{"compound": "CuInAl3GaO8", "space_group": "R3m, #160", "system": "-1.5% (0001) biaxial strain", "method": "HSE", "remark": "without LO-TO splitting", "ω_max(Γ) [cm-1]": 805}
{"compound": "In4GaPAs4", "space_group": "Imm2, #44", "method": "r²SCAN", "remark": "without LO-TO splitting", "ω_max(Γ) [cm-1]": 318}
{"compound": "La2RuPd", "space_group": "Amm2, #38", "method": "PET-OMat-S (machine-learned potential)", "remark": "without LO-TO splitting", "ω_max(Γ) [cm-1]": 133}
{"compound": "AlGaNP", "space_group": "P1", "method": "PET-MAD-S 1.6 (machine-learned potential)", "remark": "without LO-TO splitting", "ω_max(Γ) [cm-1]": 685}
{"compound": "HgCdSSe", "space_group": "P6_3mc, #186", "method": "BEEF-vdW", "remark": "without LO-TO splitting", "ω_max(Γ) [cm-1]": 255}
{"compound": "SrScZn2Ga2", "space_group": "P-3m1, #164", "method": "r²SCAN", "remark": "without LO-TO splitting", "ω_max(Γ) [cm-1]": 226}
{"compound": "Y3Au2In", "space_group": "P4/mmm, #123", "system": "+2% (100) biaxial strain", "method": "HSE", "remark": "without LO-TO splitting", "ω_max(Γ) [cm-1]": 159}
{"compound": "Al2CTe", "space_group": "P-4m2", "method": "GGA-PBEsol", "remark": "without LO-TO splitting", "ω_max(Γ) [cm-1]": 653}
{"compound": "Cs2BaCaZnSe4", "space_group": "Cm, #8", "system": "+2% (010) biaxial strain", "method": "GGA-PBEsol", "remark": "without LO-TO splitting", "ω_max(Γ) [cm-1]": 255}
{"compound": "ScGaAl2N4", "space_group": "Cm, #8", "method": "r²SCAN", "remark": "without LO-TO splitting", "ω_max(Γ) [cm-1]": 727}
{"compound": "ZnNi2Si2", "space_group": "I4/mmm, #139", "method": "PET-OMat-S (machine-learned potential)", "remark": "without LO-TO splitting", "ω_max(Γ) [cm-1]": 519}
{"compound": "Zr2S", "space_group": "P6_3/mmc, #194", "system": "-0.75% [0001] uniaxial strain", "method": "GFN1-xTB (tight binding)", "remark": "without LO-TO splitting", "ω_max(Γ) [cm-1]": 162}